DFT results

crystal & symmetry & functional & excess of the least direct gap over the band gap by DD-r2SCANH [eV] \\
\hline
SnCsS3 & No. 2 & DD-r²SCANH with spin-orbit coupling & 0.04 \\